KZn2(BO3)Cl2 (R32), Al_Zn
functional: r2SCAN with HSE06 band edges
remark: further charges may be stable
E(+/0) - E_VBM: 4.92 eV
E_CBM - E(+/0): 0.67 eV

sinoite (Si2N2O), N_O–F_O pair
functional: PBE0
remark: F_O–N_O(-2) has rearranged away from the named sites
E(0/2-) - E_VBM: 4.82 eV